{"formula": "P1 S2 Zr2", "sg": "R-3m, No. 166", "xc": "rVV10", "elastic tensor component C33 [GPa]": 61.84, "elastic tensor component C44 [GPa]": 14.53, "VRH Poisson's ratio": 0.265}
{"formula": "Ag1 N1 Rh1 Sr2", "sg": "P4/mmm, No. 123", "xc": "HSE06", "elastic tensor component C33 [GPa]": 283.1, "elastic tensor component C44 [GPa]": 24.69, "VRH Poisson's ratio": 0.274, "longitudinal sound velocity vl (polycrystalline) [km s⁻¹]": 4.369, "isotropic aggregate VS [km s⁻¹]": 2.439, "Debye characteristic temperature from elastic data [K]": 286.9}
{"formula": "Sr4Mg5La", "sg": "P4/mmm", "xc": "PBEsol", "elastic tensor component C33 [GPa]": 32.67, "elastic tensor component C44 [GPa]": 23.66, "VRH Poisson's ratio": 0.239, "longitudinal sound velocity vl (polycrystalline) [km s⁻¹]": 3.812, "isotropic aggregate VS [km s⁻¹]": 2.233, "Debye characteristic temperature from elastic data [K]": 227.7}
{"formula": "MgSeO4", "sg": "I-4", "xc": "PBEsol", "elastic tensor component C33 [GPa]": 17.15, "elastic tensor component C44 [GPa]": 5.92, "VRH Poisson's ratio": 0.272, "longitudinal sound velocity vl (polycrystalline) [km s⁻¹]": 2.937, "isotropic aggregate VS [km s⁻¹]": 1.643, "Debye characteristic temperature from elastic data [K]": 205.0}